Within DFT-r2SCAN, B3PS3 [C2221, orthorhombic] is found to have a volume of 13.3 Å³ per atom. Within DFT-r2SCAN, Mn2PtB2 [Cmmm, orthorhombic] (spin polarization neglected) is found to have a formation energy of -0.13 eV per atom. Within DFT-HSE06, lithium molybdate [R-3, rhombohedral] is found to have a magnetic moment of 0.00 μB per atom. tin triphosphide [R-3m, rhombohedral] was studied in r2SCAN+rVV10, where its mean surface energy of the equilibrium shape equals 0.50 J/m², its share of the equilibrium shape on its main form of face equals 53 %, its flatness of the equilibrium shape equals 1.76, its elongation of the equilibrium shape equals 1, its sphericity of the equilibrium shape equals 0.84 and its formation energy of a 5 nm particle equals 0.050 eV per atom. In4(P2O7)3 [C2, monoclinic] was studied in DFT-HSE06, where its computed band gap equals 5.44 eV. BaHf3Sb4 [Fmmm, orthorhombic] was studied in r2SCAN+rVV10, where its density equals 8.90 g/cm³, its energy above competing phases equals 24 meV/atom, its cohesive energy equals 4.95 eV/atom and its states at Fermi level equals 0.29 per eV per atom. A (001) slab of palladium selenite [P21/m, monoclinic] was studied in r2SCAN+rVV10, where its ionization energy equals 5.51 eV. HfTa2Fe2CuInSb2 [Imm2, orthorhombic] was studied in DFT-r2SCAN, where its magnetic moment equals 0.00 μB per atom. Within r2SCAN+rVV10, SrRuSb [P4/nmm] is found to have a magnetic moment of 0.00 μB per atom. Within r2SCAN+rVV10, Cs3Ga13As10 [R-3, rhombohedral] is found to have a density of 5.42 g/cm³, an energy above competing phases of 28 meV/atom and a cohesive energy of 3.20 eV/atom. CuAu-I ordered InGaAs2 [P-4m2] was studied in r2SCAN+rVV10, where its density equals 5.51 g/cm³, its energy above competing phases equals 23 meV/atom and its cohesive energy equals 3.33 eV/atom. Within DFT-r2SCAN, lithium orthovanadate [I-42m, tetragonal] is found to have a formation energy of -2.54 eV per atom. Within DFT-PBEsol, ReFeB4 [Pmma, orthorhombic] is found to have a formation energy of -0.35 eV per atom. K2SrTh4Mg6P6N4S [I4/mmm] was studied in r2SCAN+rVV10, where its formation energy equals -1.37 eV per atom. Within r2SCAN+U+rVV10, Cu15O14(O2) [P-1, triclinic] is found to have a shear modulus of 43 GPa and a Young's modulus of 117 GPa. Rh6InAl4Sn [Amm2, orthorhombic] was studied in DFT-r2SCAN, where its density equals 9.00 g/cm³, its energy above competing phases equals 48 meV/atom, its cohesive energy equals 5.29 eV/atom and its states at Fermi level equals 0.22 per eV per atom.